Computed values

stannite CuZn2GaSe4 [I-42m] by Boltzmann equation in r2SCAN => orientation-averaged phonon thermal conductivity at room temperature from r²SCAN Boltzmann transport calculations 9.42 W/m·K, minimum principal component of κph(300 K) from the BTE at the r²SCAN level 9.17 W/m·K, ratio of largest to smallest principal lattice thermal conductivity at room temperature from the phonon Boltzmann equation at the r²SCAN level 1.08, mean ratio of phonon line width to phonon frequency at room temperature (DFT-BTE, r2SCAN) 1.38 %, relative coherence contribution to the lattice thermal conductivity at room temperature (BTE, r2SCAN) 1.86 %
Mg1 S2 Zn1 [Pna21], temperature: 300 by Boltzmann equation in r2SCAN => orientation-averaged phonon thermal conductivity at room temperature from r²SCAN Boltzmann transport calculations 12.84 W/m·K, minimum principal component of κph(300 K) from the BTE at the r²SCAN level 12.32 W/m·K, ratio of largest to smallest principal lattice thermal conductivity at room temperature from the phonon Boltzmann equation at the r²SCAN level 1.09, mode-averaged phonon linewidth normalized by frequency at room temperature with the r2SCAN meta-GGA 1.0 %, relative coherence contribution to the lattice thermal conductivity at room temperature (BTE, r2SCAN) 1.35 %
MgSnP2 [I-42d], temperature: 300 by Boltzmann equation in r2SCAN+rVV10 => orientation-averaged phonon thermal conductivity at room temperature from r²SCAN Boltzmann transport calculations 18.75 W/m·K, lattice thermal conductivity along the least conductive direction at room temperature (dispersion-corrected r2SCAN) 17.92 W/m·K, lattice thermal conductivity anisotropy κ_max/κ_min at room temperature (dispersion-corrected r2SCAN) 1.14, r2SCAN+vdW average phonon linewidth-to-frequency ratio at room temperature 0.7 %, relative coherence contribution to the lattice thermal conductivity at room temperature (BTE, r2SCAN) 0.71 %
Cu1 Te2 Y1 [P3m1], temperature: 300 by Boltzmann equation in r2SCAN+rVV10 => orientation-averaged phonon thermal conductivity at room temperature from r²SCAN Boltzmann transport calculations 4.25 W/m·K, minimum principal component of κph(300 K) from the BTE at the r²SCAN level 3.33 W/m·K, ratio of largest to smallest principal lattice thermal conductivity at room temperature from the phonon Boltzmann equation at the r²SCAN level 1.42, mean ratio of phonon line width to phonon frequency at room temperature (DFT-BTE, r2SCAN) 1.80 %, relative coherence contribution to the lattice thermal conductivity at room temperature (BTE, r2SCAN) 2.00 %